First-principles data

| compound | system | functional | remark | result |
|---|---|---|---|---|
| the gas-phase reaction ZrBr4 + NH3 → ZrBr3(NH2) + HBr | - | transition-state theory on ωB97M(2)//PBE0-D3(BJ) | not checked against measurements; the barrier from the reactants' complex may be much higher | log10(k_obs/s⁻¹) under pseudo-first-order conditions, 100 Pa co-reactant, 200 °C -6.0; log10(k_obs/s⁻¹) under pseudo-first-order conditions, 100 Pa co-reactant, 300 °C -4.3; log10(k_obs/s⁻¹) under pseudo-first-order conditions, 100 Pa co-reactant, 400 °C -3.1 |
| gaseous YF2 | name: yttrium difluoride | ωB97M-V//ωB97X-D3(BJ) | - | adiabatic ionisation potential (AIP) 6.41 eV |
| beta-Si3N4 | Os replacing Si, net spin 2 μB at charge -4 and 1 μB at charge -5, in a metastable form at charge -4 | HSE | one charge is never the lowest (negative U); an unsure charge correction; such energies were too low in their lab check | vertical transition energy for radiative electron capture, initial charge state -4 0.91 eV; E_opt (vertical), electron photoionization to the conduction band from charge -5 2.33 eV; vertical emission energy for radiative hole capture at charge state -5 3.43 eV; vertical photoionisation energy for hole release from charge state -4 4.86 eV |
| the aqueous oxidation of the Ge-H bond of GeH(GeH3)2-H (a cluster model of germanium) by peracetic acid with HF | 3 further explicit waters, etchant at 1 mol/L, its parts already together, one-step oxidation | r²SCAN-D4/SMD//B3LYP-D4 | this method missed its lab check; B3LYP-D4 and ωB97M-V disagree, so the saddle may be misplaced; ωB97M-V's barriers for Ge and SiGe are far above those from measured etch rates | activation free energy at 25 °C (largest rise from the reactants or any earlier minimum) 62.9 kJ mol⁻¹; decadic logarithm of the Eyring–Polanyi rate per bond in s⁻¹ at 25 °C with the pre-formed etchant complex at 1 mol dm⁻³ 1.8 |